Calculated properties

Formula & Space group & System & Theory & Result \\
\hline
ZnMoF6 & R-3 & - & DFT-r2SCAN & volume 13.1 Å³/atom \\
Th2Zn17-type Y2Co17 & - & V(Co)^{0} defect (10-fold site), 38-atom supercell & DFT-r2SCAN & density of states within about 0.4 eV of the Fermi level 0.902 states/eV per atom; spin polarisation near the Fermi level -67.20 %; net spin moment of the cell 55.82 μB; largest spin moment on one atom 1.973 μB \\
(010) Hg3SeTe2 surface & Imm2 & 13.6 Å slab & DFT-r2SCAN & electron affinity 4.71 eV \\
ordered W0.75Mo0.25S1.25Te0.75 & P1 & - & r2SCAN+D3(BJ) & lattice constant a 3.302 Å; lattice constant b 5.664 Å; lattice constant c 13.81 Å \\
Y6AuAg5 & P2/m & Hg(Au) defect, 1 out of 4 & SevenNet-0 (machine-learned potential) & substitution energy 0.65 eV \\
K2NaInAs2 & C2/c & Ge(As) defect, 1 out of 8 & MACE-MPA-0 (machine-learned potential) & substitution energy 1.23 eV \\
B2 NiAl & Pm-3m & - & OFR2 & density of states within about 0.4 eV of the Fermi level 0.450 states/eV per atom \\
PbAt2 & R-3m & - & DFT (LDA) & theoretical smallest direct gap 1.405 eV \\